First-principles data

| Crystal | Case | Theory | Remark | Hafnium 4f7/2 core-electron binding energy shift (ΔCEBE) from the same level in the substrate [eV] |
|---|---|---|---|---|
| am-HfO2 with a surface F concentration of 6.7 at./nm² | surface Hf atom (bonded to 5 O and F, and to N of the adsorbate; 3.3 Å below the adsorbate-free surface's top heavy atom) beside intact adsorbed pyridine, coverage 0.84 per nm² | HSE06 ΔSCF on r2SCAN+rVV10 geometries | its lab check passed, but had no case like this; one small patch, and a learned potential made the glass; the surface is metastable, as it has a lower form; less sure for a transition metal in a compound | 0.70 |